Calculated properties

At the DFT-PBE level, FeSi-type RuSi in P213 (+0.75% uniaxial strain along [001]) shows a density of 8.041 g/cm^3, an average nearest-neighbor distance ⟨dNN⟩ of 2.401 Å, a shortest Ru–X distance (X in the first shell) of 2.401 Å, a distance from Ru to its farthest first-shell neighbor of 2.908 Å and a strain averaged over the two transverse directions of -0.266 %. As measured, unstrained RuSi (cubic, T^4, P213) has a density of 8.3 g/cm³.
According to DFT (LDA), B1 zinc oxide has a density of 7.165 g/cm^3, an average nearest-neighbor distance ⟨dNN⟩ of 2.113 Å, a cell length a of 4.225 Å and a mean distance d_avg of the 6 nearest atoms from the Zn site of 2.113 Å. Experimentally, it has a density of 6.91 g/cm³ (rock salt) and a = 4.275 Å (rocksalt, powder, 298 K, quenched to 1 bar, X-ray diffraction).
At the PBE+D3(BJ) level, stishovite (silica) (at 8 GPa) shows a density of 4.322 g/cm^3, an average nearest-neighbor distance ⟨dNN⟩ of 1.760 Å and a min. NN distance for Si of 1.760 Å. Experimentally, SiO2 (stishovite, P42/mnm) at ambient pressure has a density of 4.3 g/cm³ (approximate).
At the DFT-PBE level, MnCdTe₂ in P4/mmm, tetragonal (remark: not the ground state) shows a density of 6.554 g/cm^3, an average nearest-neighbor distance ⟨dNN⟩ of 2.982 Å, a cell length a of 4.218 Å, a c-axis lattice parameter of 6.018 Å and a min. NN distance for Cd of 2.982 Å.
According to DFT-PBEsol, Na3In2F5 in I4/mmm has a density of 4.338 g/cm^3, an average nearest-neighbor distance ⟨dNN⟩ of 2.298 Å, a cell length a of 3.367 Å, a c-axis lattice parameter of 26.57 Å and a mean distance d_avg of the 6 nearest atoms from the In site of 2.718 Å.
At the DFT-PBEsol level, Li₅SbO in F-43m, cubic shows a density of 2.506 g/cm^3, an average nearest-neighbor distance ⟨dNN⟩ of 2.114 Å, a cell length a of 7.703 Å and a mean distance d_avg of the 16 nearest atoms from the Sb site of 3.227 Å.
At the DFT-r2SCAN level, magnesium indium oxide (MgIn₂O₄) in I4/mmm, tetragonal shows a density of 6.577 g/cm^3, an average nearest-neighbor distance ⟨dNN⟩ of 1.956 Å, a cell length a of 3.782 Å, a c-axis lattice parameter of 11.22 Å and an In-site bond distance averaged over the first neighbor shell of 2.004 Å.
According to DFT (LDA), aluminum tantalate (AlTaO₄) in Pc, monoclinic has a density of 7.949 g/cm^3, an average nearest-neighbor distance ⟨dNN⟩ of 1.852 Å, a cell length a of 4.718 Å, a lattice constant b of 4.731 Å, a c-axis lattice parameter of 5.122 Å and an angle β between the conventional lattice vectors a and c of 96.37 °. Experimentally, AlTaO4 (alumotantite, Pbcn) has a density of 7.47 g/cm³.